First-principles data

Compound	Space group	System	Functional	Remark	Result
Sn4Se3S	No. 8	-	r²SCAN	without LO-TO splitting	ω_max(Γ) 274 cm^-1
Cd2MnI6	P-31m	on the lattice of Ca2MnI6	HLE17	-	calculated VBM–CBM gap 2.43 eV
Ti3Ru3Ir2RhAl3	Imm2	-	optB88-vdW	doubtful: it includes the strain energy of another functional's geometry	formation energy from the elements -0.97 eV per atom
BeHg2Se3	No. 36	-	HSE	-	mass per unit volume 7.328 g/cm^3; average nearest-neighbor distance 2.377 Å; a 12.30 Å; lattice parameter b 7.120 Å; c-axis length 6.699 Å; average distance between each Se atom and its closest neighbour 2.236 Å
W2AgCuAl8	P312	-	EAM (force field)	doubtful: it relaxed to a cell whose proportions differ from the given one's by over 8%; without LO-TO splitting	ω_max(Γ) 286 cm^-1
Ca2SrTi2O7	No. 139	-	MACE-MPA-0 (machine-learned potential)	-	formation energy from the elements -3.25 eV per atom
V2Se	P4/nmm	on the lattice of Ta2Se	rev-vdW-DF2	-	calculated VBM–CBM gap 0.00 eV
ZnHgSe2	No. 156	-	SOGGA11	-	m_h* (harmonic average over directions) 0.249 m_e; Hill-averaged shear modulus G_H 17.43 GPa; E_VRH 45.57 GPa; elastic tensor component C11 64.14 GPa; elastic tensor component C12 33.03 GPa
VO2F	Imma	-	PET-OMAD-S (machine-learned potential)	-	average volume per atom 12.4 A^3/atom
Ba2ScNaO4	No. 123	-	GGA-PBEsol	-	lowest optical-branch frequency at the BZ center (negative for an imaginary mode) 66.99 cm^-1
Zn2SSe	No. 122	+0.5% biaxial strain parallel to (110)	Stillinger-Weber (force field)	-	average volume per atom 21.6 A^3/atom
Ta4V3	No. 191	-	PET-OMAD-S (machine-learned potential)	-	Hill-averaged shear modulus G_H 54.75 GPa; E_VRH 149.0 GPa; elastic tensor component C11 242.9 GPa; elastic tensor component C12 142.5 GPa; elastic tensor component C13 135.5 GPa; elastic tensor component C33 295.2 GPa